[transition-state theory on HSE06-D3(BJ)//r2SCAN+rVV10] a-HfO2 (6.7 OH/nm²), reaction [C6H6N]* + HfCpCl3 → Cl* + [C6H6N]Hf(C5H5)Cl2 (HfCpCl3 = trichloro(cyclopentadienyl)hafnium) at a full inhibitor layer of aniline (bound by aniline + OH* → C6H6N* + H2O; 4.2 per nm²), less one molecule per cell,, 1.19 nm² surface unit cell, gas-phase pressure of 10 Pa (remark: not checked against measurements; from a constrained structure, not a true saddle; one patch of a glass that a learned potential made; with estimated vibrations): E_a(from adsorbed state, 250 °C) in the Arrhenius rate law = 0.89 eV, log10 of the rate constant from the adsorbed state in s⁻¹ at 250 °C = 3.4, log10 of the fraction of impinging molecules that react at 250 °C = -6.6
[r2SCAN+rVV10] clean (110) facet of W, tetrakis(dimethylamido)hafnium adsorbed on a full inhibitor layer of diethyl disulfide (bound by Et2S2 → 2 C2H5S*; 2.7 per nm²), less one molecule per cell,, 1.48 nm² surface unit cell: nearest-neighbor distance from the molecule's H to surface W = 2.95 Å, z-position of the precursor Hf relative to the top heavy atom of the undisturbed layer = 2.0 Å, q_Bader of the adsorbed molecule = -0.04 e
[ωB97M-V//r2SCAN+rVV10] a-SiO2 (4.1 OH/nm²), tricarbonyl(trimethylenemethane)ruthenium adsorbed on a full inhibitor layer of 1,3-diisopropylimidazol-2-ylidene (bound by IiPr + H* → C9H17N2*; 0.7 per nm²), 1.45 nm² surface unit cell (remark: not checked against measurements; one patch of a glass that a learned potential made; the slab has a lower form): molecular ΔE_ads (negative for binding) = -0.71 eV
[rev-vdW-DF2//r2SCAN+rVV10] clean TiN(100) surface, reaction [C6H6N]* + WOCl4 → Cl* + [C6H6N]WOCl3 at a full inhibitor layer of aniline (bound by aniline → C6H6N* + ½ H2; 4.5 per nm²), 1.78 nm² surface unit cell (remark: not checked against measurements; from a constrained structure, not a true saddle; the top may be a constrained point on the way into the layer): apparent activation energy relative to the separated reactants = 1.13 eV
[transition-state theory on optB88-vdW//r2SCAN+rVV10] clean (111) facet of Cu, reaction [C5H7O2]* + Ru(tmm)(CO)3 → [C5H7O2]Ru(tmm)(CO)2* + CO (Ru(tmm)(CO)3 = tricarbonyl(trimethylenemethane)ruthenium) at a full inhibitor layer of acetylacetone (enol) (bound by Hacac → C5H7O2* + ½ H2; 2.7 per nm²), 1.48 nm² surface unit cell, gas-phase pressure of 10 Pa (remark: not checked against measurements; from a constrained structure, not a true saddle; with estimated vibrations): log10 of the rate constant from the adsorbed state in s⁻¹ at 250 °C = -6.0